First-principles data

formula  case  method  remark  result
amorphous InGaZnO4 of low density (5.53 g/cm³)  O atom (bonded to 1 In and 2 Zn; 3.50 Å from the defect) at an O vacancy holding one H (charge -1; as H on metal; the missing O was bonded to 1 Ga and 3 Zn; nearest metals Zn at 2.0 Å, Ga at 2.2 Å, Zn at 2.5 Å, Zn at 2.5 Å and Zn at 2.7 Å)  LAK on r2SCAN geometries  such values missed their lab check; a learned potential made the glass; it may ionize in a larger cell; metals trap two of the electrons, and in HSE06 such forms are almost never as stable as charge +1; the sign means little, as η is near 1  C_Q(¹⁷O) 4.28 MHz
hydroxylated α-cristobalite SiO2(101) (single silanols, 4.9 OH/nm²)  adsorbed product of the step O-Si(SiCl3)Cl2* + H → O-Si(SiCl3)Cl* + HCl (earlier: Si2Cl6 binds at O-H and loses Cl as HCl; SiCl3 = trichlorosilyl), coverage 0.61 per nm²  r2SCAN on r2SCAN+rVV10 geometries  the product may have lower forms  adsorbate-induced VL shift vs. the surface before adsorption -0.05 eV